{"formula": "trigonal CoS2O6F2", "sg": "P-3", "case": "sheet, thickness 1 layer", "xc": "r2SCAN+rVV10", "electron effective mass m* [m_0]": 7.05}